Computed values

At the DFT-LDA level, Al2Co3Mn (P-3m1) shows a density of states within about 0.4 eV of the Fermi level of 0.670 states/eV per atom, a spin polarisation near the Fermi level of 54.35 % and a largest spin moment on one atom of 2.563 μB.

At the r²SCAN+SOC level, GaAl3Au2Rh4Mn2Ti4 (Fmm2) (+3% uniaxial strain parallel to [010]) shows a density of states within about 0.4 eV of the Fermi level of 0.371 states/eV per atom.

According to MS1, Nb2MoAl (Fm-3m) has a density of states within about 0.4 eV of the Fermi level of 0.855 states/eV per atom.

At the BEEF-vdW level, Zn2Ba (C2/c) shows a density of states within about 0.4 eV of the Fermi level of 0.781 states/eV per atom.

According to HSE, Np2Te5 (P42/nmc) (+1% uniaxial strain along [110]) has a density of states within about 0.4 eV of the Fermi level of 0.536 states/eV per atom, a spin polarisation near the Fermi level of 46.95 % and a largest spin moment on one atom of 3.717 μB.

According to HSE, SnGa3Pd2Sc6 (I4mm) has a density of states within about 0.4 eV of the Fermi level of 0.469 states/eV per atom.

According to GGA-PBEsol, V3Si5C8 (P3m1) (lattice fixed to that of Nb3Si5C8) has a density of states within about 0.4 eV of the Fermi level of 0.461 states/eV per atom and a largest spin moment on one atom of 0.493 μB.

At the HSE03+SOC level, PtWGe (Pnma) (lattice fixed to that of TiPtGe) shows a density of states within about 0.4 eV of the Fermi level of 0.391 states/eV per atom.

At the rev-vdW-DF2 level, Fe8S4TeSe3 (I4mm) shows a density of states within about 0.4 eV of the Fermi level of 0.777 states/eV per atom.

At the TM level, ZrSeTe (P21/m) shows a density of states within about 0.4 eV of the Fermi level of 0.201 states/eV per atom.

At the r²SCAN+rVV10 level, Hf2WNbTe8 (Pmm2) shows a density of states within about 0.4 eV of the Fermi level of 0.429 states/eV per atom.

According to HSE06+D3(BJ), ordered VSe1.75S0.25 (P3m1) (non-spin-polarized) has a density of states within about 0.4 eV of the Fermi level of 0.493 states/eV per atom.